Calculated properties

CH3CH2CH2C adsorbed on Rh(111) was studied in rev-vdW-DF2, where its shortest C–Rh bond length between adsorbate and surface equals 1.98 angstrom and its longest intra-adsorbate C-C bond length equals 1.54 angstrom.